At the r2SCAN level, a hydrogen dopant on an oxygen site in hexagonal lanthanum(III) oxide (on the 1a site with 6 La + 6 O neighbours at a mean 2.94 Å) shows a closest hydrogen–lanthanum distance, charge state +1 of 2.81 Å and an off-center displacement of H (charge state +1) of 0.00 Å.